Computed values

Compound, Space group, Case, Theory, Result
NiSeO4, Cmcm, -, hybrid DFT (HSE06), calculated least direct gap 4.77 eV; calculated band gap with spin-orbit coupling 4.35 eV
Li2AuGa, No. 216, (210) face, DFT (r2SCAN), surface energy 0.97 J/m²
Ga2GeTe, I-42d, -, DFT-PBEsol, net moment 0.00 μB per atom
ZrB, No. 166, -, DFT (r2SCAN), "resistivity at 300 K of a square wire 8 nm wide in r2SCAN, with any correction for spin-orbit coupling 25.7 μΩ cm; Drude lifetime of the electrons at 300 K 20.1 fs; phonon-limited resistivity at 77 K by Ziman's formula in r2SCAN, with any correction for spin-orbit coupling 1.76 μΩ cm; plasma energy in r2SCAN 3.75 eV; rise of the phonon-limited resistivity with temperature at 300 K in r2SCAN, with any correction for spin-orbit coupling 0.408 % per K; ratio of the highest to the lowest resistivity by direction in r2SCAN, with any correction for spin-orbit coupling 4.19"